Simulation summary

formula & symmetry & system & functional & remark & substitution energy E$_{sub}$ [eV] \\
\hline
rhombohedral Ge$_4$TeSe$_3$ & R3m & P$_{Te}$, on 1 of 4 sublattice sites & WC & doubtful: it includes the strain energy of another functional's geometry & 0.4 \\
Y$_2$BNBr$_2$ & - & O$_{N}$ in a sheet, on 1 of 4 sublattice sites & PW91 & doubtful: it includes the strain energy of another functional's geometry & -2.3 \\
InSb$_3$Te$_6$ & - & Bi$_{Te}$ (site 5 of 6) in a sheet, on 1 of 12 sublattice sites & GGA-PBEsol & - & 0.6 \\
rhombohedral indium aluminum arsenide In$_3$Al$_2$As$_5$ & R3m & Mg$_{In}$ (site 2 of 3), on 1 of 12 sublattice sites & r²SCAN+rVV10 & doubtful: it includes the strain energy of another functional's geometry & 0.0 \\
cubic CsKAgGaF$_6$ & F$\bar{4}$3m & Rb$_{Cs}$, on 1 of 4 sublattice sites & GGA-PBE & - & -0.1 \\
TaSn$_2$S$_3$Se$_3$ & - & I$_{S}$ (site 1 of 3) in a sheet, on 1 of 9 sublattice sites & GGA-PBEsol & doubtful: it includes the strain energy of another functional's geometry & -0.1 \\
IrSbS & Pmn21 & Se substituting for S, 1 in 8 & rev-vdW-DF2 & doubtful: it includes the strain energy of another functional's geometry & 0.3 \\
gallium arsenide GaAs & - & Ge$_{As}$, on 1 of 16 sublattice sites & GGA-PBEsol & doubtful & 1.0 \\
NbNi2Al & Fm-3m & Mo substituting for Nb, 1 in 8 & GGA-PBEsol & - & 1.0 \\
rhombohedral palladium aluminum germanide Pd$_4$Al$_3$Ge & R3 & Si$_{Ge}$, on 1 of 4 sublattice sites & GGA-PBE & - & -0.3 \\
SiGe & P3m1 & Al substituting for Si, 1 in 18 & PET-OMat-S (machine-learned potential) & - & 0.2 \\
3R-Ta$_2$CS$_2$ & - & Bi$_{S}$, on 1 of 14 sublattice sites & PET-OMat-S (machine-learned potential) & doubtful: it includes the strain energy of another functional's geometry & 2.0 \\
hexagonal rubidium chromium chloride Rb$_3$Cr$_2$Cl$_9$ & P6$_3$/mmc & Re$_{Cr}$, on 1 of 4 sublattice sites & r²SCAN & - & 3.6 \\
Ge2Sb2Te5 & Cm & Bi substituting for Ge (site 2 of 2), 1 in 8 & r²SCAN & doubtful: it includes the strain energy of another functional's geometry & -0.3 \\
orthorhombic lanthanum manganese silicide LaMnSi$_2$ & Cmcm & Ce$_{La}$, doped at 1 in 8, biaxially strained by -1% in the (010) plane & GGA-PBEsol & - & 0.1 \\
cinnabar CdTe & - & Sb$_{Te}$, on 1 of 12 sublattice sites & PET-OMat-S (machine-learned potential) & - & 1.1 \\